With r2SCAN, we obtain for the (110) surface of Pd16S7 in I-43m a surface formation energy of 1.1 J m-2. Calculations on Na4In3AlTe8 in Cc with r2SCAN+rVV10 yield an average volume per atom of 33 Å^3/atom. With HSE06, we obtain for Ba2MgIrO6 in Fm-3m (temperature: 300) a τ_4ph⁻¹/τ_tot⁻¹ for heat-carrying phonons at T = 300 K (HSE06, Boltzmann equation) of 8.6 % and a MFP below which phonons contribute 50% of κ_lat at 300 K (HSE06, BTE) of 47.5 nm. Calculations on LiCu2Si3P3S3(21-30) in P31m with r2SCAN (remark: may be polar) yield a surface formation energy of 0.8 J m-2.